Relaxed structures from a DFT study of the aqueous cleavage of the Si-O bond of Si(OH)3-OH by OH⁻; no further explicit waters

They can include metastable forms and fragments. Learned potentials proposed many of the starting structures.

The reactants' complex (5 H, 5 O and 1 Si atoms, charge -1, singlet), relaxed in B3LYP-D4 in a continuum of water:
11
pbc="F F F"
O -1.237 -2.073 -0.008
Si -0.327 -0.695 0.208
O 0.141 -0.797 1.803
O -1.045 0.676 -0.077
O 1.013 -0.975 -0.753
O 0.373 2.744 -0.831
H -1.576 -2.229 -0.901
H 0.631 -1.591 2.062
H 0.651 3.187 -0.017
H 1.545 -0.194 -0.966
H -0.168 1.947 -0.52

The products' complex (5 H, 5 O and 1 Si atoms, charge -1, singlet), relaxed in B3LYP-D4 in a continuum of water:
11
pbc="F F F"
O 0.027 1.103 -1.05
Si -0.195 -0.492 -0.598
O 1.198 -1.334 -0.946
O -1.272 -1.057 -1.737
O 0.126 1.191 2.608
O -0.597 -0.675 0.913
H 0.399 1.682 -0.368
H 1.541 -1.253 -1.848
H -2.148 -0.645 -1.741
H -0.135 0.464 1.956
H 1.056 1.015 2.814

An intermediate (5 H, 5 O and 1 Si atoms, charge -1, singlet), relaxed in B3LYP-D4 in a continuum of water:
11
pbc="F F F"
O 1.689 -0.136 0.357
Si 0.022 0.06 0.076
O 0.106 1.716 0.676
O -0.438 0.619 -1.467
O -1.181 -0.26 1.236
O -0.054 -1.646 -0.432
H 1.985 -1.028 0.127
H 0.766 2.249 0.213
H -0.526 -0.113 -2.093
H -1.416 0.535 1.737
H -0.955 -1.996 -0.43
